Calculated properties

crystal & space group & theory & volume [Å³/atom] \\
\hline
H$_{13}$Li$_{5}$Ni$_{2}$ & P3m1 & r²SCAN & 7.7 \\